Calculated properties

formula & space group & case & method & C13 [GPa] & C33 [GPa] & C44 [GPa] & Poisson's ratio (Hill) & speed of sound (longitudinal, polycrystalline) [km/s] & transverse sound velocity vt of the polycrystalline aggregate [km/s] \\
\hline
TaHfC2 & #123 & with the lattice vectors of TaNbC2 & PBEsol & 136.2 & 824.2 & 203.2 & 0.221 & 6.929 & 4.147 \\